First-principles data

compound	case	functional	remark	result
pristine Co(0001)	ordered monolayer of the alkyne C6H10 (R-C≡CH → RCC* + ½ H2, R = butyl), 5.44 molecules per nm², 2 per cell	rev-vdW-DF2	-	number of tail bonds in the gauche conformation 0 per cell; average number of bonds between adsorbate and surface, N$_{b}$ 6 per molecule; mean C_ads–Co_surf bond length 2.00 angstrom
H-capped Si(111) (every first-layer Si bearing a single H)	ordered monolayer of the alkyne C6H10 (Si-H* + R-C≡CH → Si-CH=CHR*, R = butyl), 3.13 molecules per nm², 2 per cell	rev-vdW-DF2	-	number of tail bonds in the gauche conformation 0 per cell; average number of bonds between adsorbate and surface, N$_{b}$ 1 per molecule; mean C_ads–Si_surf bond length 1.88 angstrom
hydroxylated α-Al$_{2}$O$_{3}$(0001) slab with 15.3 bridging OH per nm² of surface	ordered monolayer of the silanetriol C11H26O3Si (O-H* + R-Si(OH)3 → O-Si(OH)2R* + H2O, R = undecyl), 5.11 molecules per nm², 1 per cell	rev-vdW-DF2	the silanes aren't cross-linked	number of tail bonds in the gauche conformation 0 per cell; average number of bonds between adsorbate and surface, N$_{b}$ 1 per molecule; Si(molecule)–O(surface) bond length 1.66 angstrom
α-quartz SiO$_{2}$(0001) with a surface concentration of geminal silanols of 9.7 × 10¹⁴ cm⁻²	ordered monolayer of the silanetriol C10H7F17O3Si (O-H* + R-Si(OH)3 → O-Si(OH)2R* + H2O, R = 1H,1H,2H,2H-perfluorodecyl), 2.44 molecules per nm², 1 per cell	rev-vdW-DF2	the silanes aren't cross-linked	number of tail bonds in the gauche conformation 0 per cell; average number of bonds between adsorbate and surface, N$_{b}$ 1 per molecule; Si(molecule)–O(surface) bond length 1.69 angstrom
adsorbate-free Cu$_{2}$O(111)	ordered monolayer of the alcohol C10H5F17O (R-OH → RO* + H*, R = 1H,1H,2H,2H-perfluorodecyl, H* on a surface anion), 2.15 molecules per nm², 2 per cell	rev-vdW-DF2	a non-stoichiometric surface may be more stable; protons moved, so the layer isn't quite the equation's product; includes a rearrangement of the surface	number of tail bonds in the gauche conformation 0 per cell; average number of bonds between adsorbate and surface, N$_{b}$ 1 per molecule; mean O_ads–Cu_surf bond length 1.94 angstrom
adsorbate-free TiN(100)	ordered monolayer of the carboxylic acid C9H18O2 (R-COOH → RCOO* + ½ H2, R = octyl), 3.74 molecules per nm², 1 per cell	rev-vdW-DF2	-	number of tail bonds in the gauche conformation 0 per cell; average number of bonds between adsorbate and surface, N$_{b}$ 2 per molecule; mean O_ads–Ti_surf bond length 2.08 angstrom
pristine W(110)	ordered monolayer of the sulfonic acid C12H26O3S (R-SO3H → RSO3* + ½ H2, R = dodecyl), 4.04 molecules per nm², 2 per cell	rev-vdW-DF2	-	number of tail bonds in the gauche conformation 0 per cell; average number of bonds between adsorbate and surface, N$_{b}$ 3 per molecule; mean O_ads–W_surf bond length 2.25 angstrom
pristine Ta(110)	ordered monolayer of the thiol C8H18S (R-SH → RS* + ½ H2, R = octyl), 5.21 molecules per nm², 2 per cell	rev-vdW-DF2	-	number of tail bonds in the gauche conformation 0 per cell; average number of bonds between adsorbate and surface, N$_{b}$ 3.5 per molecule; mean S_ads–Ta_surf bond length 2.53 angstrom
pristine Cu(100)	ordered monolayer of the carboxylic acid C12H24O2 (R-COOH → RCOO* + ½ H2, R = undecyl), 3.94 molecules per nm², 1 per cell	rev-vdW-DF2	-	number of tail bonds in the gauche conformation 0 per cell; average number of bonds between adsorbate and surface, N$_{b}$ 3 per molecule; mean O_ads–Cu_surf bond length 2.07 angstrom
pristine Ag(111)	ordered monolayer of the thiol C6H5F9S (R-SH → RS* + ½ H2, R = 1H,1H,2H,2H-perfluorohexyl), 3.47 molecules per nm², 1 per cell	rev-vdW-DF2	without the metal adatoms that real thiolates bind	number of tail bonds in the gauche conformation 0 per cell; average number of bonds between adsorbate and surface, N$_{b}$ 3 per molecule; mean S_ads–Ag_surf bond length 2.67 angstrom
pristine Ir(111)	ordered monolayer of the thiol C18H38S (R-SH → RS* + ½ H2, R = octadecyl), 3.93 molecules per nm², 1 per cell	rev-vdW-DF2	-	number of tail bonds in the gauche conformation 0 per cell; average number of bonds between adsorbate and surface, N$_{b}$ 3 per molecule; mean S_ads–Ir_surf bond length 2.56 angstrom
WO$_{3}$(001) (monoclinic, clean surface)	ordered monolayer of the carboxylic acid C13H26O2 (R-COOH → RCOO* + H*, R = dodecyl, H* on a surface anion), 3.69 molecules per nm², 2 per cell	rev-vdW-DF2	protons moved, so the layer isn't quite the equation's product	number of tail bonds in the gauche conformation 0 per cell; average number of bonds between adsorbate and surface, N$_{b}$ 1 per molecule; mean O_ads–W_surf bond length 2.23 angstrom